{"compound": "farringtonite Mg3(PO4)2", "space_group": "#14", "method": "r2SCAN", "electron effective mass m* [mₑ]": 0.51}
{"compound": "P", "space_group": "#10", "measured": "P (black phosphorus, Cmce): electron mass 0.38 m_e (single crystal, cyclotron mass, field perpendicular to ab plane, 10.4 meV, cyclotron resonance)", "method": "r²SCAN+rVV10", "electron effective mass m* [mₑ]": 0.12}